DFT results

ωB97M-V/SMD//B3LYP-D4 predicts that the aqueous cleavage of the Zn-O bond of Zn(OH)(H2O)2-OSn(OH)3 (a cluster model of an oxide of In, Ga, Zn or Sn, such as IGZO or ITO) by acid hydrolysis with H3O⁺ (hydrolysis reaction, 3 additional explicit waters, etchant concentration 1 mol/L) (remark: this method missed its lab check; a structure keeps a stray imaginary mode; includes the metal's uptake of water; the metal may hold too few waters; forms with a further bridge, which can be much lower, were left out) has an electronic energy of the reactant complex relative to the separated reactants of -203.3 kJ/mol.

ωB97M-V/SMD//B3LYP-D4 gives the breaking of the Al-O bond in a cluster model of Al2O3, AlF2(H2O)-OAl(OH)2(H2O), by HF with H3O⁺ participation in the aqueous phase (1 M pre-complexed etchant, +3 explicit H2O, new metal-ligand bond forms first) (remark: this method missed its lab check; includes the metal's uptake of water; the metal may hold too few waters; forms with a further bridge, which can be much lower, were left out) an electronic energy of the reactant complex relative to the separated reactants of -114.1 kJ/mol, an electronic energy of the first transition state relative to the separated reactants (Al-F forms) of -87.7 kJ/mol, an electronic energy of the intermediate relative to the separated reactants (with the bond whole and a new group other than water on the metal) of -158.0 kJ/mol, an electronic energy of the second transition state relative to the separated reactants (Al-O breaks) of -128.7 kJ/mol and an electronic energy of the product complex relative to the separated reactants of -119.8 kJ/mol.

ωB97M-V/SMD//B3LYP-D4 gives the aqueous cleavage of the Si-O bond of Si(OH)2-O in the ring Si(OH)2O(SiH2O)3 (a cluster model of SiO2) by acid hydrolysis with H3O⁺ (3 added explicit waters, c(etchant) = 1 mol/L, along the associative path) (remark: this method missed its lab check; probably too high, as the hydronium must stay beside the bond) an electronic energy of the reactant complex relative to the separated reactants of -35.7 kJ/mol, an electronic energy of the first transition state relative to the separated reactants (Si-O forms) of 1.8 kJ/mol, an electronic energy of the first intermediate relative to the separated reactants (adduct) of -1.4 kJ/mol, an electronic energy of the second transition state relative to the separated reactants (H transfer) of 15.5 kJ/mol, an electronic energy of the second intermediate relative to the separated reactants (adduct) of 10.1 kJ/mol and an electronic energy of the third transition state relative to the separated reactants (Si-O breaks and H transfer) of 20.2 kJ/mol.

ωB97M-V/SMD//B3LYP-D4 predicts that the aqueous cleavage of the Si-Si bond of SiH2(OH)-Si(SiH3)(GeH3)2 (a cluster model of SiGe) by OH⁻ (3 further explicit waters, etchant at 1 mol/L, direct path with no adduct) (remark: this method missed its lab check) has an electronic energy of the reactant complex relative to the separated reactants of -83.1 kJ/mol, an electronic energy of the first transition state relative to the separated reactants (Si-O forms, Si-Si breaks and H transfer) of -9.6 kJ/mol, an electronic energy of the intermediate relative to the separated reactants (with the bond broken and a new group on the center) of -117.5 kJ/mol, an electronic energy of the second transition state relative to the separated reactants (H transfer) of -81.5 kJ/mol and an electronic energy of the product complex relative to the separated reactants of -163.8 kJ/mol.

ωB97M-V/SMD//B3LYP-D4 gives the aqueous oxidation of the Si-H bond of Si(SiH3)3-H (a cluster model of silicon) by peracetic acid with HF (3 extra explicit H2O, preassociated etchant at 1 mol/L, concerted oxidation) (remark: this method missed its lab check) an electronic energy of the reactant complex relative to the separated reactants of -28.8 kJ/mol and an electronic energy of the product complex relative to the separated reactants of -443.1 kJ/mol.

ωB97M-V/SMD//B3LYP-D4 predicts that the aqueous cleavage of the Si-O bond of SiF3-OAs(OH)2 (a cluster model of arsenic-doped oxide) by acid hydrolysis with H3O⁺ (3 added explicit waters, c(etchant) = 1 mol/L, along the associative path) (remark: this method missed its lab check; probably too high, as the hydronium must stay beside the bond) has an electronic energy of the reactant complex relative to the separated reactants of -33.1 kJ/mol, an electronic energy of the first transition state relative to the separated reactants (Si-O forms) of -32.9 kJ/mol, an electronic energy of the first intermediate relative to the separated reactants (adduct) of -42.3 kJ/mol, an electronic energy of the second transition state relative to the separated reactants (H transfer) of -17.6 kJ/mol, an electronic energy of the second intermediate relative to the separated reactants (adduct) of -24.1 kJ/mol and an electronic energy of the third transition state relative to the separated reactants (H transfer) of -23.7 kJ/mol.

ωB97M-V/SMD//B3LYP-D4 predicts that Ge–O bond cleavage in GeH3-OH by F⁻ in aqueous solution (3 added explicit waters, c(etchant) = 1 mol/L, along the associative path) (remark: this method missed its lab check) has an electronic energy of the reactant complex relative to the separated reactants of -32.5 kJ/mol, an electronic energy of the intermediate relative to the separated reactants (adduct) of -20.5 kJ/mol and an electronic energy of the product complex relative to the separated reactants of -20.4 kJ/mol.

ωB97M-V/SMD//B3LYP-D4 gives HCl-induced splitting of GeCl3-OGeH3 (GeO2 model cluster) at its Ge–O bond under aqueous conditions (3 additional explicit water molecules, 1 M preassociated etchant, associative pathway) (remark: this method missed its lab check) an electronic energy of the reactant complex relative to the separated reactants of -26.9 kJ/mol, an electronic energy of the first transition state relative to the separated reactants (Ge-Cl forms) of -17.8 kJ/mol, an electronic energy of the first intermediate relative to the separated reactants (adduct) of -26.8 kJ/mol, an electronic energy of the second transition state relative to the separated reactants (H transfer) of -12.9 kJ/mol, an electronic energy of the second intermediate relative to the separated reactants (adduct) of -21.0 kJ/mol and an electronic energy of the third transition state relative to the separated reactants (Ge-O breaks) of -4.4 kJ/mol.

ωB97M-V/SMD//B3LYP-D4 gives H3PO4-induced splitting of Si(OSiH3)2F-OSiH3 (SiO2 model cluster) at its Si–O bond under aqueous conditions (3 added explicit waters, c(etchant) = 1 mol/L, along the associative path) (remark: this method missed its lab check) an electronic energy of the reactant complex relative to the separated reactants of -47.2 kJ/mol, an electronic energy of the first transition state relative to the separated reactants (Si-O forms) of -30.8 kJ/mol, an electronic energy of the first intermediate relative to the separated reactants (adduct) of -38.0 kJ/mol, an electronic energy of the second transition state relative to the separated reactants (H transfer) of -14.8 kJ/mol, an electronic energy of the second intermediate relative to the separated reactants (adduct) of -25.2 kJ/mol and an electronic energy of the third transition state relative to the separated reactants (Si-O breaks) of -23.1 kJ/mol.

ωB97M-V/SMD//B3LYP-D4 gives the aqueous reaction of HCl with [In(OH)3-NH2]⁻, a cluster representing InN in base, to break the In-N bond (1 M pre-complexed etchant, +3 explicit H2O, new metal-ligand bond forms first) (remark: this method missed its lab check; includes the metal's uptake of water; the metal may hold too few waters) an electronic energy of the reactant complex relative to the separated reactants of -196.0 kJ/mol, an electronic energy of the first transition state relative to the separated reactants (In-Cl forms) of -177.1 kJ/mol, an electronic energy of the intermediate relative to the separated reactants (with the bond whole and a new group other than water on the metal) of -209.4 kJ/mol, an electronic energy of the second transition state relative to the separated reactants (In-N breaks) of -167.8 kJ/mol and an electronic energy of the product complex relative to the separated reactants of -183.0 kJ/mol.

ωB97M-V/SMD//B3LYP-D4 predicts that HCl-induced splitting of Ge(OH)3-OGe(OH)3 (GeO2 model cluster) at its Ge–O bond under aqueous conditions (3 additional explicit water molecules, 1 M preassociated etchant, associative pathway) (remark: this method missed its lab check) has an electronic energy of the reactant complex relative to the separated reactants of -70.8 kJ/mol, an electronic energy of the first transition state relative to the separated reactants (Ge-Cl forms) of -52.9 kJ/mol, an electronic energy of the first intermediate relative to the separated reactants (adduct) of -54.7 kJ/mol, an electronic energy of the second transition state relative to the separated reactants (H transfer) of -47.9 kJ/mol, an electronic energy of the second intermediate relative to the separated reactants (adduct) of -56.9 kJ/mol and an electronic energy of the third transition state relative to the separated reactants (Ge-O breaks) of -50.7 kJ/mol.

ωB97M-V/SMD//B3LYP-D4 gives acid-promoted hydrolysis of the Zr–N linkage in ZrF3-NHZr(OH)3, a molecular model of surface-oxidised zirconium nitride, by H3O⁺ in the aqueous phase (hydrolysis reaction, 3 additional explicit waters, etchant concentration 1 mol/L) (remark: this method missed its lab check; includes the metal's uptake of water; the metal may hold too few waters; forms with a further bridge, which can be much lower, were left out) an electronic energy of the reactant complex relative to the separated reactants of -255.3 kJ/mol, an electronic energy of the transition state relative to the separated reactants (Zr-N breaks) of -205.2 kJ/mol and an electronic energy of the product complex relative to the separated reactants of -315.9 kJ/mol.

ωB97M-V/SMD//B3LYP-D4 gives Ti-N scission by HF2⁻ at an oxidized Ti nitride surface (aqueous, cluster model Ti(OH)3-NH2) (with 3 extra explicit water molecules and 1 M etchant, route where the new group first attaches to the metal) (remark: this method missed its lab check; includes the metal's uptake of water; the metal may hold too few waters) an electronic energy of the reactant complex relative to the separated reactants of -75.1 kJ/mol, an electronic energy of the first transition state relative to the separated reactants (Ti-F forms) of -61.0 kJ/mol, an electronic energy of the first intermediate relative to the separated reactants (with the bond whole and a new group other than water on the metal) of -115.9 kJ/mol, an electronic energy of the second transition state relative to the separated reactants (Ti-F forms) of -93.6 kJ/mol, an electronic energy of the second intermediate relative to the separated reactants (with the bond whole and a new group other than water on the metal) of -144.4 kJ/mol and an electronic energy of the third transition state relative to the separated reactants (Ti-N breaks) of -108.2 kJ/mol.

ωB97M-V/SMD//B3LYP-D4 predicts that the aqueous cleavage of the Si-O bond of Si(OH)2(O⁻)-OSiH3 (a cluster model of SiO2 in an alkali) by H3PO4 (3 added explicit waters, c(etchant) = 1 mol/L, along the associative path) (remark: this method missed its lab check) has an electronic energy of the reactant complex relative to the separated reactants of -121.3 kJ/mol, an electronic energy of the first transition state relative to the separated reactants (Si-O forms) of -95.9 kJ/mol, an electronic energy of the intermediate relative to the separated reactants (adduct) of -104.5 kJ/mol, an electronic energy of the second transition state relative to the separated reactants (Si-O breaks and H transfer) of -67.2 kJ/mol and an electronic energy of the product complex relative to the separated reactants of -116.9 kJ/mol.

ωB97M-V/SMD//B3LYP-D4 gives the aqueous cleavage of the Si-O bond of Si(OH)3-OH by HO2⁻ (keeping its O-O bond) (3 further explicit waters, etchant at 1 mol/L, associative path) (remark: this method missed its lab check) an electronic energy of the reactant complex relative to the separated reactants of -77.9 kJ/mol, an electronic energy of the first transition state relative to the separated reactants (Si-O forms) of -41.1 kJ/mol, an electronic energy of the intermediate relative to the separated reactants (adduct) of -62.6 kJ/mol, an electronic energy of the second transition state relative to the separated reactants (Si-O breaks and H transfer) of -11.0 kJ/mol and an electronic energy of the product complex relative to the separated reactants of -59.2 kJ/mol.

ωB97M-V/SMD//B3LYP-D4 gives the attack of HF2⁻ on Si(OH)F2-CH2SiH3 (a cluster representing SiC or SiCO) with Si–C cleavage in water (3 added explicit waters, c(etchant) = 1 mol/L, along the associative path) (remark: this method missed its lab check) an electronic energy of the reactant complex relative to the separated reactants of -39.8 kJ/mol, an electronic energy of the first transition state relative to the separated reactants (Si-F forms and Si-O forms) of 13.7 kJ/mol, an electronic energy of the first intermediate relative to the separated reactants (adduct) of -32.0 kJ/mol, an electronic energy of the second transition state relative to the separated reactants (Si-O breaks and H transfer) of 2.7 kJ/mol, an electronic energy of the second intermediate relative to the separated reactants (adduct) of -45.7 kJ/mol and an electronic energy of the third transition state relative to the separated reactants (Si-F forms) of -11.7 kJ/mol.

ωB97M-V/SMD//B3LYP-D4 gives the aqueous cleavage of the Y-O bond of Y(OH)2(H2O)-OY(OH)2(H2O) (a cluster model of Y2O3) by water (3 further explicit waters, in pure water, hydrolysis) (remark: this method missed its lab check; includes the metal's uptake of water; the metal may hold too few waters; forms with a further bridge, which can be much lower, were left out) an electronic energy of the reactant complex relative to the separated reactants of -125.1 kJ/mol, an electronic energy of the transition state relative to the separated reactants (Y-O breaks) of -81.7 kJ/mol and an electronic energy of the product complex relative to the separated reactants of -86.5 kJ/mol.

ωB97M-V/SMD//B3LYP-D4 gives Ga–O bond cleavage in GaF2(H2O)-OGa(OH)2(H2O) (a cluster model of Ga2O3) by F⁻ in aqueous solution (with 3 extra explicit water molecules and 1 M etchant, route where the new group first attaches to the metal) (remark: this method missed its lab check; includes the metal's uptake of water; the metal may hold too few waters; forms with a further bridge, which can be much lower, were left out) an electronic energy of the reactant complex relative to the separated reactants of -85.5 kJ/mol, an electronic energy of the first transition state relative to the separated reactants (Ga-F forms) of -77.4 kJ/mol, an electronic energy of the intermediate relative to the separated reactants (with the bond whole and a new group other than water on the metal) of -117.7 kJ/mol, an electronic energy of the second transition state relative to the separated reactants (Ga-O breaks) of -83.8 kJ/mol and an electronic energy of the product complex relative to the separated reactants of -96.1 kJ/mol.

ωB97M-V/SMD//B3LYP-D4 predicts that the aqueous reaction in which the HO2⁻ anion oxidizes the germanium–silicon bond of the SiGe model cluster GeH(GeH3)(SiH3)-SiH3 (3 extra explicit H2O, [etchant] = 1 M, multistep oxidation pathway) (remark: this method missed its lab check) has an electronic energy of the reactant complex relative to the separated reactants of -26.7 kJ/mol, an electronic energy of the first transition state relative to the separated reactants (Si-O forms) of -27.5 kJ/mol, an electronic energy of the first intermediate relative to the separated reactants (with the bond whole) of -45.0 kJ/mol, an electronic energy of the second intermediate relative to the separated reactants (with the bond broken and nothing in its place) of -56.2 kJ/mol, an electronic energy of the third transition state relative to the separated reactants (Ge-O forms and O-O breaks) of -14.8 kJ/mol and an electronic energy of the product complex relative to the separated reactants of -469.7 kJ/mol.

ωB97M-V/SMD//B3LYP-D4 predicts that the aqueous cleavage of the Si-N bond of Si(NH2)3-NHSiF3 (a cluster model of silicon nitride) by HF with H3O⁺ (3 further explicit waters, etchant at 1 mol/L, its parts already together, associative path) (remark: this method missed its lab check) has an electronic energy of the reactant complex relative to the separated reactants of -90.2 kJ/mol, an electronic energy of the first transition state relative to the separated reactants (Si-O forms and H transfer) of -73.9 kJ/mol, an electronic energy of the first intermediate relative to the separated reactants (adduct) of -121.4 kJ/mol, an electronic energy of the second transition state relative to the separated reactants (2 H transfers) of -120.6 kJ/mol, an electronic energy of the second intermediate relative to the separated reactants (adduct) of -170.2 kJ/mol and an electronic energy of the third transition state relative to the separated reactants (H transfer) of -148.5 kJ/mol.

ωB97M-V/SMD//B3LYP-D4 gives the aqueous cleavage of the Si-O bond of Si(OSiH3)2(CH3)-OSiH3 (a cluster model of a low-k organosilicate) by NH2OH (by its O) (3 added explicit waters, c(etchant) = 1 mol/L, along the associative path) (remark: this method missed its lab check) an electronic energy of the reactant complex relative to the separated reactants of -33.5 kJ/mol, an electronic energy of the first transition state relative to the separated reactants (Si-O forms) of -9.5 kJ/mol, an electronic energy of the intermediate relative to the separated reactants (adduct) of -25.8 kJ/mol, an electronic energy of the second transition state relative to the separated reactants (Si-O breaks and H transfer) of 33.1 kJ/mol and an electronic energy of the product complex relative to the separated reactants of -11.0 kJ/mol.

ωB97M-V/SMD//B3LYP-D4 predicts that the wet-etch step in which aqueous HF2⁻ and NH4⁺ together break the Si-O bond of the SiO2 model Si(OSiH3)2(OH)-OSiH3 (3 additional explicit water molecules, 1 M preassociated etchant, associative pathway) (remark: this method missed its lab check) has an electronic energy of the reactant complex relative to the separated reactants of -42.9 kJ/mol, an electronic energy of the first transition state relative to the separated reactants (Si-F forms) of -21.4 kJ/mol, an electronic energy of the first intermediate relative to the separated reactants (adduct) of -41.9 kJ/mol, an electronic energy of the second transition state relative to the separated reactants (H transfer) of -25.5 kJ/mol, an electronic energy of the second intermediate relative to the separated reactants (adduct) of -35.2 kJ/mol and an electronic energy of the third transition state relative to the separated reactants (Si-O breaks) of -28.9 kJ/mol.

ωB97M-V/SMD//B3LYP-D4 gives the aqueous cleavage of the Hf-O bond of Hf(OH)3-OAl(OH)2(H2O) (a cluster model of doped or mixed HfO2) by H3PO4 (3 further explicit waters, etchant at 1 mol/L, a path on which the metal first binds the new group) (remark: this method missed its lab check; includes the metal's uptake of water; the metal may hold too few waters; forms with a further bridge, which can be much lower, were left out) an electronic energy of the reactant complex relative to the separated reactants of -132.1 kJ/mol, an electronic energy of the first intermediate relative to the separated reactants (with the bond whole and a new group other than water on the metal) of -157.3 kJ/mol, an electronic energy of the second transition state relative to the separated reactants (H transfer) of -139.2 kJ/mol, an electronic energy of the second intermediate relative to the separated reactants (with the bond whole and a new group other than water on the metal) of -205.6 kJ/mol, an electronic energy of the third transition state relative to the separated reactants (Hf-O breaks) of -131.4 kJ/mol and an electronic energy of the product complex relative to the separated reactants of -145.1 kJ/mol.

ωB97M-V/SMD//B3LYP-D4 gives the aqueous cleavage of the Si-H bond of Si(SiH3)(CH3)(OH)-H (a cluster model of silicon with carbon) by HF (3 added explicit waters, c(etchant) = 1 mol/L, along the associative path) (remark: this method missed its lab check) an electronic energy of the reactant complex relative to the separated reactants of -30.2 kJ/mol, an electronic energy of the first transition state relative to the separated reactants (Si-F forms and 2 H transfers) of 14.7 kJ/mol, an electronic energy of the intermediate relative to the separated reactants (adduct) of 10.0 kJ/mol, an electronic energy of the second transition state relative to the separated reactants (Si-H breaks and H transfer) of 26.1 kJ/mol and an electronic energy of the product complex relative to the separated reactants of -112.2 kJ/mol.